Simulation summary

TiS2 [P-3m1], free-standing 2D crystal, 3 layers thick by optB88-vdW → cleavage energy 0.48 J/m2